Simulation summary

monoclinic Li2SrCaMg2Si2N6 [C2] / PBEsol / volume 11.9 Å³/atom